At the binary-encounter-Bethe (BEB) theory on G0W0 levels//ωB97X-D3(BJ) level, gaseous SbOF2 (name: difluorooxoantimony) (remark: not checked against measurements) shows a Maxwellian electron-impact ionization rate coefficient at Te = 2 eV of 5.2e-17 m³/s, a Maxwellian electron-impact ionization rate coefficient at Te = 3 eV of 6.4e-16 m³/s, a Maxwellian electron-impact ionization rate coefficient at Te = 5 eV of 5.8e-15 m³/s and a Maxwellian electron-impact ionization rate coefficient at Te = 10 eV of 3.8e-14 m³/s.
At the LAK on r²SCAN geometries level, an O atom (bonded to 4 Zn; 3.15 Å from the defect) at interstitial H (charge +1; as a hydroxyl; nearest metals Zn at 2.3 Å, Zn at 2.4 Å, Zn at 2.5 Å, Zn at 2.5 Å and Zn at 2.8 Å) in a-InZnO (In:Zn = 1:5) (remark: such values missed their lab check; a learned potential made the glass; the sign means little, as η is near 1) shows a ¹⁷O NMR quadrupolar coupling parameter C_Q of -2.77 MHz.
According to HSE06, a Si dangling bond (backed by three Si, a centre of the Pb family) with added OH near the interface of SiO₂ on (001)-oriented Si (structure model 3) (d_int = 0.9 Å (in Si, from interface #1)) (remark: one site in one model; the passivant also bonds to other atoms; its rebonding leaves an atom further out short of a bond; its depth differs with its charge) has a total spin moment in charge state +1 of 1 μ_B and a max. Hirshfeld spin per atom (Si, q = +1) of 0.55 μ_B.
At the r²SCAN+rVV10 level, Pt(MeCp)Me3 adsorbed on fluorinated rutile TiO2(110), with 5.2 terminal F and 5.2 bridging F per nm² (molecular adsorption, coverage 0.87 nm⁻²) (remark: the gap nearly closes, so it's sensitive to the cell and method; the surface is metastable, as it has a lower form) shows a shortest nonbonded H···F distance between adsorbate H and surface F of 2.33 Å, a largest Δr(Pt–C) upon adsorption of -0.032 Å and a largest change in C-C bond length on adsorption of 0.023 Å.